Simulation summary

GaBiS3 [Ama2], (010) facet by r2SCAN+rVV10 -> electron affinity (semilocal DFT) 4.50 eV, semilocal IP 6.47 eV
cadmium phosphorus triselenide [R-3], (0001) facet by r2SCAN+rVV10 -> electron affinity (semilocal DFT) 4.29 eV, semilocal IP 6.00 eV
RbCs2SbCl6 [Fm-3m], (110) facet by r2SCAN+rVV10 (remark: the crystal distorts in a learned potential) -> electron affinity (semilocal DFT) 1.97 eV, semilocal IP 5.58 eV
AuBi2PrO4 [P4/mmm], (001) facet by r2SCAN+rVV10 (remark: 4f levels left out) -> electron affinity (semilocal DFT) 4.04 eV, semilocal IP 5.34 eV
MgAl2GeN4 [I-42m], (110) surface by r2SCAN (remark: from the mean of two faces 0.8 eV apart) -> electron affinity (semilocal DFT) 2.20 eV
MnK2Cl2F4 [I4/mmm], (101) facet by r2SCAN+U+rVV10 -> electron affinity (semilocal DFT) 5.15 eV, semilocal IP 7.54 eV
Bi2PbTe4 [R-3m], (0001) facet by r2SCAN+rVV10 -> electron affinity (semilocal DFT) 4.35 eV, semilocal IP 4.99 eV
Sr3ZrO5 [I4/mcm], (100) surface by r2SCAN+rVV10 (remark: a learned potential puts a cut that couldn't be used 0.11 J/m² lower; the crystal distorts in a learned potential) -> electron affinity (semilocal DFT) -1.30 eV, semilocal IP 1.94 eV